Computed values

[r2SCAN+rVV10] CsRb2SrBr5 (Immm, no. 71): first-neighbor distance r(Sr–Br) = 2.86 Å, first-neighbor distance r(Rb–Br) = 3.35 Å, first-neighbor distance r(Cs–Br) = 4.03 Å
[r2SCAN+rVV10] Ca4NBr5 (C2/m): first-neighbor distance r(Ca–N) = 2.44 Å, first-neighbor distance r(Ca–Br) = 2.82 Å
[r2SCAN meta-GGA] ScVSb (Pnma): distance between nearest vanadium atoms = 2.68 Å, first-neighbor distance r(V–Sb) = 2.77 Å, first-neighbor distance r(Sc–Sb) = 2.92 Å
[r2SCAN meta-GGA] LaRh5 (Imma, no. 74): distance between nearest rhodium atoms = 2.60 Å, first-neighbor distance r(La–Rh) = 2.97 Å
[r2SCAN meta-GGA] YPdZn2 (Cmcm, no. 63): first-neighbor distance r(Pd–Zn) = 2.64 Å, first-neighbor distance r(Y–Pd) = 2.80 Å
[r2SCAN+U] Tl3BiNp2O9 (P-3m1, no. 164): first-neighbor distance r(Np–O) = 2.02 Å, first-neighbor distance r(Bi–O) = 2.34 Å, first-neighbor distance r(Tl–O) = 3.04 Å
[r2SCAN meta-GGA] RbLi3Pa4O12 (Im-3, no. 204): first-neighbor distance r(Li–O) = 2.17 Å, first-neighbor distance r(Pa–O) = 2.19 Å, first-neighbor distance r(Rb–O) = 2.94 Å
[r2SCAN meta-GGA] YMnAl3 (Pnma, no. 62): first-neighbor distance r(Mn–Al) = 2.47 Å, first-neighbor distance r(Y–Mn) = 3.07 Å
[r2SCAN meta-GGA] Gd3Sc2S7 (Cm, no. 8): first-neighbor distance r(Sc–S) = 2.54 Å, first-neighbor distance r(Gd–S) = 2.70 Å
[r2SCAN meta-GGA] RbCoPuS3 (Cmcm, no. 63): first-neighbor distance r(Co–S) = 2.26 Å, first-neighbor distance r(Pu–S) = 2.72 Å, first-neighbor distance r(Rb–S) = 3.34 Å
[r2SCAN meta-GGA] Fe7Co (P4/mmm, no. 123): first-neighbor distance r(Fe–Co) = 2.45 Å, distance between nearest iron atoms = 2.45 Å
[r2SCAN meta-GGA] CaAu6Zn6 (Immm, no. 71): distance between nearest zinc atoms = 2.60 Å, first-neighbor distance r(Au–Zn) = 2.67 Å, first-neighbor distance r(Ca–Au) = 3.02 Å
[r2SCAN+rVV10] C28H18Cl6Cu2N2O16 (P-1, no. 2): first-neighbor distance r(Cu–O) = 1.93 Å
[r2SCAN+rVV10] C9H9N5O3 (Cc, no. 9): first-neighbor distance r(H–O) = 1.00 Å, first-neighbor distance r(H–N) = 1.03 Å, first-neighbor distance r(C–H) = 1.07 Å, first-neighbor distance r(O–N) = 1.23 Å, first-neighbor distance r(C–N) = 1.31 Å, distance between nearest carbon atoms = 1.38 Å
[r2SCAN meta-GGA] ZrFeRhSi2 (I-4m2, no. 119): first-neighbor distance r(Fe–Si) = 2.33 Å, first-neighbor distance r(Rh–Si) = 2.33 Å, first-neighbor distance r(Zr–Si) = 2.97 Å
[r2SCAN meta-GGA] BaP2TeO8 (R32, no. 155): first-neighbor distance r(P–O) = 1.51 Å, first-neighbor distance r(Te–O) = 2.18 Å, first-neighbor distance r(Ba–O) = 2.88 Å
[r2SCAN+rVV10] Cs4AsBr (C2/c, no. 15): first-neighbor distance r(Cs–As) = 3.63 Å, first-neighbor distance r(Cs–Br) = 3.64 Å
[r2SCAN meta-GGA] ZrTi5C3 (C2/m, no. 12): first-neighbor distance r(Ti–C) = 2.09 Å, first-neighbor distance r(Zr–C) = 2.21 Å
[r2SCAN meta-GGA] BaCaIr2N2 (P-4m2, no. 115): first-neighbor distance r(Ir–N) = 1.88 Å, first-neighbor distance r(Ca–N) = 2.54 Å, first-neighbor distance r(Ba–N) = 2.92 Å
[r2SCAN meta-GGA] Na3Al(HPO4)(PO4)(OH) (C2/m, no. 12): first-neighbor distance r(H–O) = 0.96 Å, first-neighbor distance r(P–O) = 1.51 Å, first-neighbor distance r(Al–O) = 1.86 Å, first-neighbor distance r(Na–O) = 2.17 Å
[r2SCAN meta-GGA] Nb3W (Fm-3m): distance between nearest niobium atoms = 2.82 Å, first-neighbor distance r(Nb–W) = 2.82 Å
[r2SCAN meta-GGA] V2CrMn (F-43m, no. 216): first-neighbor distance r(V–Cr) = 2.56 Å, first-neighbor distance r(V–Mn) = 2.56 Å, distance between nearest vanadium atoms = 2.56 Å
[r2SCAN meta-GGA] Hf2RuPd (Fm-3m): first-neighbor distance r(Hf–Pd) = 2.83 Å, first-neighbor distance r(Hf–Ru) = 2.83 Å
[r2SCAN+rVV10] Cs2Li2HfPo4 (C222, no. 21): first-neighbor distance r(Hf–Po) = 2.80 Å, first-neighbor distance r(Li–Po) = 2.88 Å, first-neighbor distance r(Cs–Po) = 4.02 Å